compound  case  theory  remark  result
bond scission of adsorbed CH₃N(CH₂)CH₂CN(CH₃)CH₃ that gives CH₃N(CH)CH₂CN(CH₃)CH₃* and H* on nickel (111)  -  rev-vdW-DF2  this method missed its lab check  activation barrier from the adsorbed reactant 0.62 eV
elementary step SiF₂I₂* → SiFI₂* + F* over the silicon-terminated (021) facet of C49-phase TiSi₂ (axis convention a < c < b)  -  r²SCAN+rVV10//rev-vdW-DF2  the same calculation in rev-vdW-DF2 missed its lab check; the path may rise further; only an estimate, as no saddle converged  activation barrier from the adsorbed reactant 0.65 eV; energy of the transition state relative to the gas-phase reactant 0.20 eV
bond scission of adsorbed Mo(C₂H₅)F₂ that gives Mo(C₂H₅)F* and F* on molybdenum (110)  -  RPBE//rev-vdW-DF2  the saddle has no imaginary mode on a rigid slab  activation barrier from the adsorbed reactant 0.53 eV
Ta(CH₃)₂(NH₂)Cl₂* dissociation into Ta(CH₃)(NH₂)Cl₂* + CH₃* on the nitrogen-terminated (101̄1) surface of ε-TaN  -  RPBE//rev-vdW-DF2  -  activation barrier from the adsorbed reactant 0.42 eV
CH₂NH* → CHNH* + H* on Al/Co-terminated CoAl(110)  -  optB88-vdW//rev-vdW-DF2  the same calculation in rev-vdW-DF2 missed its lab check  activation barrier from the adsorbed reactant 0.09 eV; energy of the transition state relative to the gas-phase reactant -1.78 eV
the reaction Ru(EtCp)2* → Ru(EtCp)* + (EtCp)* on Ru(10-15)  -  optB88-vdW//rev-vdW-DF2  the same calculation in rev-vdW-DF2 missed its lab check  activation barrier from the adsorbed reactant 0.00 eV; energy of the transition state relative to the gas-phase reactant -2.86 eV
the reaction N(CH3)3* → CH3N(CH2)CH3* + H* on Co(0001)  -  optB88-vdW//rev-vdW-DF2  the same calculation in rev-vdW-DF2 missed its lab check  activation barrier from the adsorbed reactant 0.95 eV; energy of the transition state relative to the gas-phase reactant -0.15 eV
dissociation of Ti(HN(CH₃)₂)(NH)* into Ti(NH)* and HN(CH₃)₂* on N/Ti-terminated TiN(100)  -  optB88-vdW//rev-vdW-DF2  the same calculation in rev-vdW-DF2 missed its lab check  activation barrier from the adsorbed reactant 0.94 eV
bond scission of adsorbed AlHCl₂ that gives AlCl₂* and H* on tungsten (110)  -  RPBE//rev-vdW-DF2  the top lies below the separated reactants or products  activation barrier from the adsorbed reactant 0.09 eV; energy of the transition state relative to the gas-phase reactant -2.05 eV
reaction Al(C2H5)* → Al* + C2H5* on Al-terminated Al3Ti(110)  -  rev-vdW-DF2  this method missed its lab check  activation barrier from the adsorbed reactant 1.06 eV
elementary step CH₂C(CH)O* + * → CHCO* + CH₂* on Cu(111)  -  r²SCAN+rVV10//rev-vdW-DF2  the same calculation in rev-vdW-DF2 missed its lab check  activation barrier from the adsorbed reactant 1.09 eV
elementary step CHNH* → HCN* + H* on the Si-terminated (011) surface of MnP-type RhSi (axes b < a < c)  -  r²SCAN+rVV10//rev-vdW-DF2  the same calculation in rev-vdW-DF2 missed its lab check  activation barrier from the adsorbed reactant 1.52 eV
bond scission of adsorbed CH₂CHCH(CH₂)O that gives CH₂CH(O)CHCH* and H* on iridium (111)  -  optB88-vdW//rev-vdW-DF2  the same calculation in rev-vdW-DF2 missed its lab check  activation barrier from the adsorbed reactant 0.66 eV
MoO₂Br₂* → MoOBr₂* + O* on the Si-terminated tetragonal MoSi₂(112) surface  -  rev-vdW-DF2  this method missed its lab check  activation barrier from the adsorbed reactant 0.28 eV; energy of the transition state relative to the gas-phase reactant -2.76 eV
N loss from adsorbed CH₂N to give CH₂* and N* on β-Mo₂N(001) with Mo/N termination  -  rev-vdW-DF2  this method missed its lab check  activation barrier from the adsorbed reactant 1.27 eV
dissociation of adsorbed C₂H₅ into adsorbed CH₃ and CH₂ on the Si-terminated NiSi₂(111) surface  -  RPBE//rev-vdW-DF2  -  activation barrier from the adsorbed reactant 2.75 eV
CH₃N(CH₂)CHCHN(CH₂)CH₃_ad → CH₃N(CH₂)CHCN(CH₂)CH₃_ad + H_ad on δ-Ni₂Si (100) (Ni-terminated, axes b < a < c)  -  optB88-vdW//rev-vdW-DF2  the same calculation in rev-vdW-DF2 missed its lab check  activation barrier from the adsorbed reactant 1.39 eV
reaction Cu(acac)2* → Cu(acac)* + acac* on Al-terminated θ-CuAl2(001) precovered with 21.9 Cu per nm²  1.83 nm² cell, acac: acetylacetonate  RPBE//rev-vdW-DF2  the surface itself rearranges; the layer rearranges into a lower form than its reference; an adsorbed state may be short-lived; it may split as it lands; the barrier may be far too high, as the path may not begin at the reactant's lowest pose; counts from the reactant's rearranged layer; the layer is metastable; the top lies below the separated reactants or products  activation barrier from the adsorbed reactant -0.06 eV
the reaction NH2* → NH* + H* on Al-terminated γ-TiAl(110)  -  RPBE//rev-vdW-DF2  -  activation barrier from the adsorbed reactant 1.12 eV
O₂* → 2 O* on Cl-precovered Rh(111) (6.0 Cl/nm²)  1.01 nm² cell  rev-vdW-DF2  this method missed its lab check on clean surfaces' barriers  activation barrier from the adsorbed reactant 0.29 eV; reverse activation barrier from the separately adsorbed products 2.30 eV; energy of the transition state less that on the clean surface, both relative to the gas 0.63 eV
decomposition of adsorbed Al(N(CH₃)₂)3Cl to adsorbed Al(N(CH₃)₂)2Cl and adsorbed N(CH₃)₂ on IrAl(110) terminated by both Al and Ir  -  RPBE//rev-vdW-DF2  DFT didn't follow the whole path  activation barrier from the adsorbed reactant 0.50 eV
loss of one I atom from adsorbed SiI₂CH₃ to the surface, forming SiICH₃* and I*, on Si-terminated TaSi₂(101̄2)  -  RPBE//rev-vdW-DF2  -  activation barrier from the adsorbed reactant 0.14 eV
loss of one F atom from adsorbed SiH₃F to the surface, forming SiH₃* and F*, on Si-terminated CoSi₂(111)  -  RPBE//rev-vdW-DF2  -  activation barrier from the adsorbed reactant 1.00 eV; energy of the transition state relative to the gas-phase reactant 1.09 eV
loss of one H atom from adsorbed CNH to the surface, forming CN* and H*, on Al-terminated RuAl(100)  -  optB88-vdW//rev-vdW-DF2  the same calculation in rev-vdW-DF2 missed its lab check; a much lower path may exist  activation barrier from the adsorbed reactant 1.41 eV
SiFCH₃* → SiCH₃* + F* on Co/Si-terminated CoSi(100)  -  rev-vdW-DF2  this method missed its lab check  activation barrier from the adsorbed reactant 0.47 eV
SiClF* dissociation to SiF* and Cl* on NiSi(010) with mixed Ni/Si termination (indexed with b < a < c)  -  r²SCAN+rVV10//rev-vdW-DF2  the same calculation in rev-vdW-DF2 missed its lab check; the surface itself rearranges  activation barrier from the adsorbed reactant 0.53 eV
CHC* → C2* + H* step on the Si-terminated IrSi(011) slab (axes b < a < c)  -  RPBE//rev-vdW-DF2  -  activation barrier from the adsorbed reactant 1.89 eV
CH₃N(CH)CH₃* → CH₃N(C)CH₃* + H* on Al/Ni-terminated NiAl(110)  -  optB88-vdW//rev-vdW-DF2  the same calculation in rev-vdW-DF2 missed its lab check  activation barrier from the adsorbed reactant 0.93 eV
dissociation of adsorbed AlH(CH₃) into adsorbed AlH and CH₃ on the Al-terminated Al₃Ta(110) surface  -  rev-vdW-DF2  this method missed its lab check  activation barrier from the adsorbed reactant 0.78 eV
reaction Ru(CO)* → Ru* + CO* on Ru/Si-terminated CsCl-type RuSi(110)  -  optB88-vdW//rev-vdW-DF2  the same calculation in rev-vdW-DF2 missed its lab check  activation barrier from the adsorbed reactant 0.52 eV
CH₃CH₂CH₂C* → CH₃CH₂CHC* + H* on Al/Sc-terminated Al₃Sc(111)  -  r²SCAN+rVV10//rev-vdW-DF2  the same calculation in rev-vdW-DF2 missed its lab check  activation barrier from the adsorbed reactant 0.56 eV
HCN* → CN* + H* on Hf/N-terminated HfN(100)  -  optB88-vdW//rev-vdW-DF2  the same calculation in rev-vdW-DF2 missed its lab check; the program warned about an electronic state  activation barrier from the adsorbed reactant 0.87 eV